1. wurtsalt ZnZrN2 [P3m1, #156], pressure: 10 GPa: PBEsol (remark: without LO-TO splitting) highest zone-center phonon frequency 726 cm-1
2. Nb5Cu [Cmmm, #65]: PBEsol density of states within about 0.2 eV of the Fermi level 1.052 states/eV per atom, shear modulus (Hill average) 53.60 GPa, Young's modulus (Hill average) 146.3 GPa, Poisson's ratio (Hill average) 0.365, longitudinal speed of sound in a polycrystal 5.347 km/s, transverse speed of sound in a polycrystal 2.466 km/s
3. ordered MgS0.5Se0.5 [P-4m2, #115], -2.4% [001] uniaxial strain: MGGAC theoretical band gap 4.2 eV
4. Mg2Pb2SnS5 [R3m, #160], -2.4% [0001] uniaxial strain: MACE-MPA-0 (machine-learned potential) energy relative to the unstrained cell 2.866 meV/atom, uniaxial stress, positive in tension -1.609 GPa
5. cinnabar (HgS) [P3221], +2.25% shear strain between [0001] and [1-100]: HISS theoretical smallest direct gap 3.007 eV; vs experimental value: unstrained HgS (α (cinnabar, hexagonal), P3121): band gap 2.0 eV
6. YAu5 [P6/mmm], on the lattice of YZn5: PBEsol theoretical band gap 0.0 eV
7. BaAuZn2Sn [I4mm]: r2SCAN density of states within about 0.2 eV of the Fermi level 0.369 states/eV per atom, Drude plasma energy (mean over directions) 4.867 eV, Drude plasma energy (in the basal plane) 4.769 eV, Drude plasma energy (along c) 5.059 eV, resistivity times mean free path, ρλ (mean over directions) 16.60 10⁻¹⁶ Ω m², resistivity times mean free path, ρλ (in the basal plane) 15.77 10⁻¹⁶ Ω m²
8. Sr2RuCdO6 [C2/m, #12]: HSE06 formation energy -1.7 eV/atom
9. InAl2NAs2 [P3m1, #156], -3% (0001) biaxial strain: PET-OMAD-S (machine-learned potential) volume 19 Å³/atom
10. Ag2Na3H5 [C2/m, #12]: r2SCAN theoretical band gap 1.8 eV
11. TlSnGaF6 [P3]: LDA (remark: doubtful: it includes the strain energy of another functional's geometry) formation energy -2.5 eV/atom
12. B6P2AsSb3 [P3m1]: r2SCAN hole mass (harmonic mean over directions) 0.258 m_e
13. Hf3TiN3 [R3m, #160]: optB88-vdW density of states within about 0.2 eV of the Fermi level 0.680 states/eV per atom
14. BaZnIn3 [I-4m2, #119]: HISS (remark: without LO-TO splitting) highest zone-center phonon frequency 158 cm-1
15. Y3PdMg2 [P4/mmm, #123]: r2SCAN density 4.602 g/cm³, mean distance to the nearest neighbour 3.161 Å, lattice constant a 3.643 Å, lattice constant c 11.46 Å, mean distance from the Mg site to its 14 nearest neighbours 3.472 Å
16. Co7In [Fm-3m, #225], constrained to the Rh7In lattice: HSE06 theoretical band gap 0.0 eV
17. NaLuO2 [P63/mmc, #194]: MACE-MPA-0 (machine-learned potential) formation energy -3.0 eV/atom
18. BaPdSbO6 [P312, #149]: PBEsol volume 15 Å³/atom
19. InBiTe2 [R-3m]: HSE06 elastic constant C44 33.54 GPa, Poisson's ratio (Hill average) 0.214, longitudinal speed of sound in a polycrystal 2.903 km/s, transverse speed of sound in a polycrystal 1.751 km/s, elastic Debye temperature 178.4 K
20. TiGaSi [Cmcm, #63], pressure: 3 GPa: HSE06 density of states within about 0.2 eV of the Fermi level 0.331 states/eV per atom
21. CaTiSnO5 [C2/c, #15]: r2SCAN mean electron effective mass 0.56 m_e
22. SrAgP [P-6m2, #187]: rSCAN density of states within about 0.2 eV of the Fermi level 0.120 states/eV per atom
23. V4W [I4/m, #87]: PET-OMat-S (machine-learned potential) elastic constant C44 19.39 GPa, Poisson's ratio (Hill average) 0.426, longitudinal speed of sound in a polycrystal 4.968 km/s, transverse speed of sound in a polycrystal 1.787 km/s, elastic Debye temperature 250.8 K
24. Y2Ru2Zn [Immm, #71]: r2SCAN volume 20 Å³/atom
25. Ba2NbSnO6 [P4/mmm, #123]: r2SCAN formation energy -2.8 eV/atom
26. BaMg2AgAl [I4mm, #107]: HISS+SOC density of states within about 0.2 eV of the Fermi level 0.460 states/eV per atom
27. ZnHg4SSe4 [Imm2, #44]: HSE06 theoretical smallest direct gap 0.224 eV
28. LiAgGa2S4 [I-4, #82]: PET-MAD-S 1.6 (machine-learned potential) volume 21 Å³/atom
29. rhombohedral ScCuO2, +0.5% (11-20) biaxial strain: HSE06 lowest optical phonon at the zone centre (negative if imaginary) 139.8 cm⁻¹
30. GaBAs2 [R3m]: PBEsol on HSE06 bands with spin–orbit coupling (remark: doubtful: the result may have an error that comes from the set-up or the analysis) hole mobility at 300 K (in the basal plane) 1258 cm²/(V s), hole mobility at 300 K (along c) 448.0 cm²/(V s), hole mobility at 300 K (in the strained plane, on average) 853.2 cm²/(V s), hole mobility at 300 K (normal to the strained plane) 1258 cm²/(V s)
31. Lu3ZrO [Pm-3m]: LDA formation energy -1.2 eV/atom
32. Ca2Ni3P4 [P-4m2, #115]: LDA formation energy -1.0 eV/atom